DFT results

crystal; symmetry; system; method; remark; result
Y3CoTe; P21/m; -; PBEsol; -; electronic density of states near the Fermi level (within about 0.2 eV) 0.815 states/eV per atom
Ti2Nb; -; thin (001)-oriented layer, about 13 Å thick; LDA; -; electronic density of states near the Fermi level (within about 0.2 eV) 1.581 states/eV per atom
Cr3Rh7; No. 12; -; vdW-DF-cx; not the ground state; "electronic density of states near the Fermi level (within about 0.2 eV) 1.039 states/eV per atom; spin polarisation in the vicinity of the Fermi level 25.53 %; largest atomic spin magnetic moment 1.815 μ_B"
Ir2Sn3; C2/c; -; r2SCAN+SOC; -; electronic density of states near the Fermi level (within about 0.2 eV) 0.339 states/eV per atom
YInBi2; -; (110) film, about 9 Å thick; LDA; doubtful; electronic density of states near the Fermi level (within about 0.2 eV) 0.491 states/eV per atom
MnAl2Ge; Cmcm; (001) surface, 15.7 Å film; HSE12; -; "electronic density of states near the Fermi level (within about 0.2 eV) 0.318 states/eV per atom; spin polarisation in the vicinity of the Fermi level -5.91 %; largest atomic spin magnetic moment 3.305 μ_B"
Ba4TeI4; C2/m; (010) surface, 7.3 Å film; WC; -; electronic density of states near the Fermi level (within about 0.2 eV) 0.625 states/eV per atom
MgCo3Al2; No. 123; -; HSE06; -; electronic density of states near the Fermi level (within about 0.2 eV) 0.221 states/eV per atom